Ru substituting for Ni at the (110) twin boundary in MnP-type NiSi, one solute atom per 0.68 nm² | DFT (r2SCAN) (remark: not checked against measurements) | segregation energy at the most stable site, relative to a substitutional site in bulk NiSi (negative = favorable segregation): -0.13 eV